Task: estimate the MACE-MPA-0 (machine-learned potential) result for ordered CdSe0.25S0.75 (Amm2, #38).
Answer: average volume per atom 28.6 Å³/atom

Task: estimate the HISS result for MoSiGe (P3212) (-0.75% biaxial strain in the (0001) plane).
Answer: average volume per atom 13.6 Å³/atom

Q: What does rVV10 give for ordered Hf0.5Ti0.5Se2 (P2/m, #10) ((100) in-plane biaxial strain of -1%)?
A: The average volume per atom is 23.8 Å³/atom.

Q: What does HSE give for Hf2ZnN (P63/mmc)?
A: The average volume per atom is 15.7 Å³/atom.